| compound | symmetry | system | method | remark | result |
|---|---|---|---|---|---|
| MgO in the B1 (NaCl) phase | - | (001) epi film fully strained to VN, SG I4/mmm, pc axes a ≤ b | GGA-PBEsol | the same calculation in PBEsol on the r2SCAN+rVV10 structure missed its lab check | optical dielectric constant along the a axis 3.08; relative permittivity at optical frequencies for E ∥ b 3.08; high-frequency dielectric constant along c 3.21 |
| oxygen atom transfer between PtCl2(CO) and N2O to give PtOCl2(CO) and N2 in the gas phase | - | - | transition-state theory with Eckart tunneling on ωB97M-V//ωB97X-D3(BJ) | this method missed its lab check on rates; needs a change of spin, so may be far slower; strong spin-orbit coupling is left out | log10 of the fraction of collisions leading to reaction at 100 °C (singlet path, high-pressure limit) -18.6; log10 of the fraction of collisions leading to reaction at 200 °C (singlet path, high-pressure limit) -15.4; log10 of the fraction of collisions leading to reaction at 300 °C (singlet path, high-pressure limit) -13.3; log10 of the fraction of collisions leading to reaction at 400 °C (singlet path, high-pressure limit) -11.8 |
| an O vacancy with added S near the interface of amorphous HfO2 on amorphous In2O3 | - | 2.0 Å into the amorphous HfO2 from interface 1 | HSE | one site in one model | total spin moment in charge state +1 1 μ_B; length of the shortest bond formed by the S atom, with Hf, charge state +1 2.617 angstrom; atomic charge of S in the intrinsic atomic orbital basis, charge state +1 -0.24 e; Hirshfeld spin population of the most spin-polarized atom, S, charge state +1 0.51 μ_B |
| *CH3C(C)CC(CH)CH2 → *CH2C(C)CC(CH)CH2 + *H over Ru(10-15) | - | - | harmonic transition-state theory on rev-vdW-DF2 | this method missed its lab check on barriers | log10 k_fwd (s⁻¹) at 200 °C 9.0; log10 k_fwd (s⁻¹) at 300 °C 9.6; log10 k_fwd (s⁻¹) at 400 °C 10.0; log10 of the reverse rate constant in s⁻¹ at 300 °C, per site at unit coverages 6.2 |
| gaseous TiH2F | - | name: fluorodihydridotitanium | ωB97M-V//ωB97X-D3(BJ) | not checked against measurements | vertical detachment energy of the anion 1.44 eV |
| Ti2N | #136 | interstitial platinum (Pt_i) diffusion | r²SCAN | - | μ(Pt) in the lowest-energy state 0.0 μ_B; ground-state relaxation volume 16.7 Å³; shortest Pt–Ti interatomic distance in the most stable configuration 2.33 angstrom; shortest Pt–N interatomic distance in the most stable configuration 2.69 angstrom |
| a-Ta2O5 (4.7 OH/nm²) | - | H2O adsorbed on a full inhibitor layer of aniline (bound by aniline + OH* → C6H6N* + H2O; 3.9 per nm²), simulation cell cross-section 1.27 nm² | ωB97M-V//r2SCAN+rVV10 | r2SCAN+rVV10 missed its lab check on layers' densities and losses; one patch of a glass that a learned potential made; the slab has a lower form | molecular adsorption energy (negative if bound) -0.86 eV |
| alpha-Al2O3 | R-3c | interstitial H next to interstitial H, charge 0 | r²SCAN | - | Al Bader charge (mean of 2 atoms, 1.9 Å from defect centre) 2.52 e; O Bader charge (mean of 6 atoms, 2.1 Å from defect centre) -1.67 e; Al Bader charge (mean of 6 atoms, 2.8 Å from defect centre) 2.51 e |
| InGaZnO4 | #10 | tin–vacancy defect pair (Sn_Ga–V_Zn), Ga and Zn ordered in rows, charge 0, spin 1/2, about C1 symmetry, nucleus: In with 6 O at 2.13 to 2.21 Å, 2.2 Å from the atom with the most spin | PBEsol on HSE06 geometries | this charge is never the stable one | CQ(¹¹⁵In) 146 MHz; site spin magnetisation (Voronoi-cell integration) -0.004 electrons |
| short-circuited WSi2(110)/ZrO2(001)/WSi2(110) capacitor with a ferroelectric Pca2_1 film | - | 8 cation planes thick, tetragonal WSi2 strained to fit the film, abrupt single-domain model, polarization counted from cubic fluorite | r2SCAN+rVV10 | the same calculation in HSE06 missed its lab check; the electrode is strained by up to 7.2% | EC − EF at the interface that the polarisation points away from 1.37 eV; electron SBH at the interface on the head side of the polarization vector 2.05 eV; hole Schottky barrier height with polarization pointing away from the interface 3.06 eV; p-type Schottky barrier with polarisation pointing towards the interface 2.38 eV |
| β-ZrF4(100) with one added ZrF4 unit | - | reaction Zr* + 4 F* + 2 HNMe2(g) → ZrF2(NMe2)2(g) + 2 HF(g) at the added Zr atom (originally bonded to 6 F), 1.54 nm^2 surface supercell | HSE06-D3(BJ)//r2SCAN+rVV10 | r2SCAN+rVV10 missed its lab check on which materials etch | overall reaction energy per removed atom 3.82 eV |
| H interstitial in 1:4:1 (In:Ga:Zn) amorphous In-Ga-Zn oxide | - | S6 (174-atom structural model) | r²SCAN | a learned potential made the glass; the activation energy is too high, to judge by measurements | migration energy for long-range transport measured from the global-minimum site, charge state +1 1.47 eV |
| Si2N2O | #36 | substitutional tin impurity at the silicon site, charge -1, spin 1/2, about C1 symmetry, nucleus: Si with 1 O at 1.61 Å and 3 N at 1.66 to 1.75 Å, 3.07 Å from the atom with the most spin | PBEsol on HSE06 geometries | this charge is never the stable one; the isotropic part lacks core polarization | ²⁹Si Fermi contact term 4.07 MHz; ²⁹Si anisotropic HFCC A_aniso (A∥ = A_iso + 2A_aniso) -1.56 MHz |
| bimolecular gas-phase exchange InCl3 + Si2H6 → InHCl2 + SiH3SiH2Cl | - | - | ωB97M-V//ωB97X-D3(BJ) | not checked against measurements | activation enthalpy at 298 K relative to the separated reactants on the singlet surface 65.9 kJ/mol |
| wurtzite BeO | #186 | substitutional arsenic impurity at the oxygen site, best-case growth conditions for incorporation, μ_As = -0.3 eV and μ_O = -5.85 eV with the elemental standard states as zero | r2SCAN with HSE06 band edges | not converged with the cell's size; an unsure finite-size correction; not checked against measurements | formation energy at the VBM for charge state +4 -3.47 eV; formation energy at the VBM for charge state +3 -1.82 eV |
| the aqueous cleavage of the Si-N bond of Si(CH3)(NH2)2-NHSiH3 (a cluster model of SiCN) by water (helped by H3PO4) | - | 3 further explicit waters, etchant at 1 mol/L, associative path | r2SCAN-D4/SMD//B3LYP-D4 | this method missed its lab check | ΔG(separated reactants → reactant complex) at 25 °C -22.1 kJ/mol; ΔG of TS1 for Si-O bond formation at 25 °C with respect to the separate reactants 15.2 kJ/mol; Gibbs energy change from the separated reactants to the first intermediate (adduct) at 25 °C -15.3 kJ/mol; free energy at 25 °C of the second activated complex (2 hydrogen transfers) relative to the sum of the individual reactant free energies -12.5 kJ/mol; free energy of intermediate 2 (an adduct) with respect to the isolated reactants at 25 °C -60.2 kJ/mol; Gibbs free energy of TS3 (H transfer) relative to the separated reactants at 25 °C -30.9 kJ/mol |
| alpha-GeTe | R3m | Sc on Ge's site, with the pure elements as reservoirs | rev-vdW-DF2 with HSE06 band edges | not checked against measurements | midgap formation energy -2.06 eV; preferred defect charge q with the electron chemical potential at mid-gap 1 e |
| hydrogenated amorphous carbon (a-C:H) with 36% H (modelled as C96H54) | - | one N2 molecule, at one cell's bottleneck, centred 1.81 Å from the nearest atom of the undisturbed glass, closest contact N to H 1.89 Å | r2SCAN+rVV10 | not checked against measurements; the glass is a bond-switching model; for the intact gas, which may also react with the glass | activation energy for permeation, from the gas phase to the top of the easiest path through the glass 1.20 eV; diffusion energy barrier ΔE_diff (top of the easiest pathway through the glass, with the lowest-energy site as zero) 1.53 eV; zero-point vibrational energy correction to the permeation barrier height 0.06 eV |
| 3R-stacked bilayer WS2 (AbA BcB) | - | compressive normal stress of 1 GPa across the layers, letters run bottom to top, capital letters denote anions | rev-vdW-DF2 with spin-orbit coupling | not checked against measurements | valence band splitting at the K point (top two bands) 88 meV; interlayer electrostatic potential difference (top minus bottom, averaged over each layer's atoms) -74.9 mV |
| Al2Ti | #65 | aluminum-site vacancy, with lattice parameters ordered a < b | r²SCAN | not checked against measurements | activation volume of migration along the c axis 2.2 Å³; effective attempt frequency from the Vineyard formula, c direction 6.9 THz; magnitude of the imaginary frequency at the saddle point along c 4.7 THz |
| MgO (100) surface, no adsorbates | - | reaction Mg* + 2 HCl(g) + PMe3(g) → Mg vacancy holding 2 H + MgCl2(PMe3)(g) at a top Mg atom (originally bonded to 5 O), 1.41 nm^2 surface supercell | RPBE//r2SCAN+rVV10 | not checked against measurements | overall reaction energy per removed atom -0.08 eV |
| LuNiP | P63/mmc | r2SCAN structure | HSE06 + Boltzmann transport with a constant relaxation time | the same calculation in r2SCAN missed its lab check on Hall coefficients for a constant mean free path | ordinary Hall effect (OHE) coefficient in a weak a-axis magnetic field at 295 K (negative for electrons) -1.24 ×10⁻¹⁰ m³/C; RH (ordinary, B → 0, B ∥ c, T = 295 K, negative if electron-like) 11.3 ×10⁻¹⁰ m³/C; direction-averaged ordinary low-field Hall coefficient RH at 295 K (negative for electrons) 2.95 ×10⁻¹⁰ m³/C |
| amorphous In-Ga-Zn-O (In:Ga:Zn = 2:1:1) | - | O atom (bonded to 3 In and 1 Ga; 2.99 Å from the defect) at an O vacancy (charge 0; the missing O was bonded to 4 In; nearest metals In at 1.7 Å, In at 1.9 Å, In at 2.4 Å, In at 2.7 Å and In at 3.6 Å) | HSE06 on r2SCAN geometries | such values missed their lab check; a learned potential made the glass | ¹⁷O C_Q 4.30 MHz |
| 4H-SiC (P63mc) with Al on 0.781% of the Si sites (3.8×10²⁰ cm⁻³) | - | periodic array of neutral dopants, site beside 4 C (hexagonal), at the undoped r2SCAN lattice, site symmetry 3m, no spin-orbit coupling | r²SCAN | not checked against measurements; another form is close in energy, and other methods may prefer it | Fermi level penetration into the valence band (rigid bands of the pure host, same hole density) 0.085 eV; electronic density of states at EF from the undoped band structure, held rigid with the same number of valence band holes 6.7e+21 per eV per cm³ |